Computed values

HfSiO$_{4}$ (hafnium silicate) [I4$_{1}$/amd] | PBE | highest Gamma-point phonon wavenumber of the calculated cell 993.2 cm^-1
ordered Mg$_{0.75}$Cd$_{0.25}$O [Pm$\bar{3}$m] | PBEsol | highest Gamma-point phonon wavenumber of the calculated cell 567.9 cm^-1 | mixing energy relative to CdO and MgO in the Fm$\bar{3}$m structure 125.9 meV per atom
ordered Al$_{0.5}$In$_{0.5}$Se [P1] | rVV10 | highest Gamma-point phonon wavenumber of the calculated cell 321.5 cm^-1
ordered In$_{0.75}$Al$_{0.125}$Ga$_{0.125}$N [Cm] | PET-OMat-S (machine-learned potential) | highest Gamma-point phonon wavenumber of the calculated cell 573.0 cm^-1